First-principles data

* SiSe₂ (space group P6₂22, no. 180): GGA-PBEsol hole eff. mass (directional harmonic avg.) 0.823 m_e
* BaCaTi2O6 (space group P4/mmm), +0.8% uniaxial strain along [110]: r²SCAN (remark: doubtful) hole eff. mass (directional harmonic avg.) 1.215 m_e
* Mg₆ZnO₇ (space group R-3m, no. 166), (10-10) biaxial strain, ε = -0.75%: GGA-PBEsol hole eff. mass (directional harmonic avg.) 1.624 m_e, strain energy 1.378 meV/atom, average in-plane stress (tensile positive) -2.861 GPa
* BaAl₂TiO₆ (space group Imm2, no. 44): GGA-PBE hole eff. mass (directional harmonic avg.) 1.210 m_e
* rocksalt LiCl: DFT-LDA hole eff. mass (directional harmonic avg.) 1.185 m_e
* Sc2GaAlO6 (space group P-6m2): r²SCAN hole eff. mass (directional harmonic avg.) 1.132 m_e
* Sn2PtS5Se (space group Cm), +2% biaxial strain in the (100) plane: GGA-PBE hole eff. mass (directional harmonic avg.) 0.469 m_e
* CdSn₅O₆ (space group Cm, no. 8): r²SCAN+rVV10 hole eff. mass (directional harmonic avg.) 0.967 m_e
* BaSr₂Ti₂SnO₉ (space group P3m1, no. 156), (11-20) biaxial strain, ε = +3%: rSCAN hole eff. mass (directional harmonic avg.) 1.302 m_e
* Ga₂AlP₃ (space group P6₃mc, no. 186): PBE+D3(BJ) hole eff. mass (directional harmonic avg.) 0.293 m_e
* GeSi₅C₆ (space group P3m1, no. 156), in the PbSi₅C₆ lattice: DFT-LDA hole eff. mass (directional harmonic avg.) 0.556 m_e
* I-AuBr (space group I41/amd), +3% biaxial strain in the (001) plane, other dimensions held: PBE+D3(BJ) hole eff. mass (directional harmonic avg.) 0.524 m_e, strain energy 4.352 meV/atom, average in-plane stress (tensile positive) 0.824 GPa
* GeSiO₄ (space group C222₁, no. 20), in the SnSiO₄ lattice: GGA-PBE hole eff. mass (directional harmonic avg.) 2.282 m_e, maximum phonon frequency at Γ (simulation cell) 1098 cm⁻¹
* SiPCl (space group P1, no. 1), -0.8% axial strain in the [001] direction: r²SCAN+D3(BJ) hole eff. mass (directional harmonic avg.) 0.409 m_e, strain energy 0.595 meV/atom, stress along the uniaxial loading direction (positive for tension) -0.800 GPa
* Mg₄ZnO₅ (space group I4/m, no. 87): revTPSS (remark: doubtful) hole eff. mass (directional harmonic avg.) 2.362 m_e
* Ge₃Si₃N₈ (space group C2, no. 5): GGA-PBEsol (remark: doubtful) hole eff. mass (directional harmonic avg.) 1.352 m_e
* α-Si₃N₄, (0001) biaxial strain, ε = -1%: GGA-PBEsol hole eff. mass (directional harmonic avg.) 1.443 m_e, strain energy 3.261 meV/atom, average in-plane stress (tensile positive) -4.824 GPa
* GeC (space group F-43m, no. 216), in the SiC lattice: DFT-LDA hole eff. mass (directional harmonic avg.) 0.379 m_e
* fergusonite YNbO4 (space group C2/c): r²SCAN hole eff. mass (directional harmonic avg.) 1.824 m_e
* CdZnSSe (space group P3m1, no. 156): GGA-PBE hole eff. mass (directional harmonic avg.) 0.306 m_e
* NbNO (space group I4₁md, no. 109): GLLB-SC hole eff. mass (directional harmonic avg.) 0.747 m_e
* GeSi₃O₈ (space group C2, no. 5): LAK hole eff. mass (directional harmonic avg.) 2.442 m_e
* KLaHfTiO₆ (space group F-43m, no. 216), at a pressure of 2 GPa: GGA-PBEsol (remark: doubtful) hole eff. mass (directional harmonic avg.) 1.268 m_e
* NaInTe₂ (space group I4/mcm, no. 140), at a pressure of 1 GPa: TASK hole eff. mass (directional harmonic avg.) 0.541 m_e
* Lu₂ScAlO₆ (space group P-6m2, no. 187): GGA-PBE hole eff. mass (directional harmonic avg.) 1.617 m_e
* Li6S2HCl (space group C2): PBE+D4 (remark: doubtful) hole eff. mass (directional harmonic avg.) 1.775 m_e
* CuAsF₄ (space group R-3m, no. 166): r²SCAN (remark: doubtful) hole eff. mass (directional harmonic avg.) 5.130 m_e
* In₂AlGaO₆ (space group R3, no. 146): PBE+D3 hole eff. mass (directional harmonic avg.) 1.736 m_e
* HgBe7Te8 (space group Pm): r²SCAN+D4 hole eff. mass (directional harmonic avg.) 0.341 m_e
* Zn₈S₅Se₃ (space group P3m1, no. 156): r²SCAN hole eff. mass (directional harmonic avg.) 0.455 m_e
* Sr₂ZrTiO₆ (space group P4/mmm, no. 123): TPSS (remark: doubtful) hole eff. mass (directional harmonic avg.) 1.385 m_e
* Lu₂InGaO₆ (space group R3, no. 146): r²SCAN (remark: doubtful) hole eff. mass (directional harmonic avg.) 3.050 m_e